DFT results

r²SCAN run on AuSn₈Sb in C222, pressure: 4 GPa finished: calculated band gap = 0.00 eV
rSCAN run on SnPtTe₄, free-standing 2D crystal finished: work function = 4.90 eV
LDA run on ScTaB2 in Pmn21, -0.75% biaxial strain in the (010) plane finished: density of states N(E) averaged over approximately E_F ± 0.2 eV = 0.512 states/eV per atom
PBEsol run on MnCo7 in P4/mmm finished: ΔE_f = 0.10 eV atom⁻¹
PBE run on W₃Re in P2/m, (001) in-plane biaxial strain of +2% finished: density of states N(E) averaged over approximately E_F ± 0.2 eV = 0.740 states/eV per atom, mean magnitude of the group velocity on the Fermi surface = 5.815 10⁵ m/s, strain energy = 20.13 meV atom⁻¹, mean in-plane stress σ_∥ (positive = tensile) = 9.966 GPa
PET-OMAD-S (machine-learned potential) run on TaW in Cmme, -0.5% biaxial strain in the (100) plane finished: strain energy = 0.753 meV atom⁻¹, mean in-plane stress σ_∥ (positive = tensile) = -1.453 GPa
PBE run on Sn₂HfGeP₄ in Cm finished: density ρ = 4.720 g/cc, average nearest-neighbor distance = 2.429 Å, lattice constant a = 11.17 Å, length of lattice vector b = 7.085 Å, length of lattice vector c = 6.442 Å, conventional unit cell angle β = 122.3 deg
r2SCAN0 run on NaLaZr₂O₆ in P4/mmm finished: calculated band gap = 5.84 eV
AM05 run on LiBS₂ in R3m, pressure: 2 GPa finished: calculated E_g (direct) = 1.252 eV
PBEsol run on HfTi₃N₄ in Pm3̄m, constrained to the Ti₃CrN₄ lattice finished: average nearest-neighbor distance = 2.088 Å, average distance from the Hf site to its 6 nearest neighbors = 2.088 Å
PET-MAD-S 1.6 (machine-learned potential) run on Ga₆S₇ in P2₁/m, pressure: 6 GPa finished: V/N = 17.4 Å³/atom
PBEsol run on YSc6InN8 in C2/m, at 6 GPa finished: V/N = 11.5 Å³/atom
PBE run on Ba₂TiPbO₆ in Amm2, (001) biaxial strain, ε_∥ = +3%, ε_⊥ = 0 finished: strain energy = 18.99 meV atom⁻¹, mean in-plane stress σ_∥ (positive = tensile) = 6.479 GPa
r²SCAN run on TiO₂ in P3₂21, uniaxial strain ε = -1.6% along [11̄00] (remark: doubtful) finished: hole effective mass (harmonic mean over directions) = 1.732 m₀; vs experimental value: unstrained TiO2 (anatase, I41/amd): hole mass = 0.8 m_e
PBEsol run on GeSi2C2Sn in P3m1 finished: density of states N(E) averaged over approximately E_F ± 0.2 eV = 0.142 states/eV per atom
SevenNet-0 (machine-learned potential) run on wurtzite HgSe, constrained to the CdSe lattice finished: lowest zone-centre optic mode frequency (negative when imaginary) = 15.51 1/cm
PBEsol run on Hf₃V₂N₅ in R3̄m finished: density ρ = 11.49 g/cc, average nearest-neighbor distance = 2.151 Å, lattice constant a = 3.099 Å, length of lattice vector c = 36.88 Å, average distance from the V site to its 6 nearest neighbors = 2.124 Å
r2SCAN+rVV10 run on Pt₃IrAl₄ in R3, uniaxial strain ε = -2% along [0001] finished: density of states N(E) averaged over approximately E_F ± 0.2 eV = 0.408 states/eV per atom, strain energy = 3.784 meV atom⁻¹, tension-positive uniaxial stress = -4.247 GPa
GFN1-xTB (tight binding) run on wurtzite SiC, initially wurtzite finished: total energy with respect to the P63mc structure (form 1) = 30.19 meV atom⁻¹
r²SCAN run on Ba₃ZrSn₂O₉ in P4/mmm finished: density ρ = 6.801 g/cc, average nearest-neighbor distance = 2.242 Å, lattice constant a = 4.168 Å, length of lattice vector c = 12.43 Å, average distance from the Sn site to its 6 nearest neighbors = 2.075 Å
CHGNet 0.3.0 (machine-learned potential) run on K₂BaSi₄ in Ima2 (remark: doubtful: it relaxed to a cell whose proportions differ from the given one's by over 8%) finished: V/N = 30.4 Å³/atom
LDA run on θ-Al2O3 in C2/m, -4.5% biaxial strain in the (001) plane, other dimensions held finished: calculated band gap = 5.81 eV; vs experimental value: unstrained Al2O3 (θ, C2/m): band gap = 7.4 eV
PBEsol run on Ta₄Ru₂C₃N₃ in P6̄2m, (101̄0) in-plane biaxial strain of +1.5% finished: length of lattice vector c = 5.764 Å, density ρ = 12.94 g/cc, average nearest-neighbor distance = 2.192 Å, shortest bond length from N to its first coordination sphere = 2.177 Å, longest N bond length in the first coordination shell = 2.358 Å, (101̄0) out-of-plane strain = -0.964 %
PBEsol run on MnReS4 in P2/m finished: lattice constant a = 4.835 Å, length of lattice vector b = 3.178 Å, length of lattice vector c = 5.651 Å, density ρ = 7.064 g/cc, average nearest-neighbor distance = 2.248 Å, conventional unit cell angle β = 90.45 deg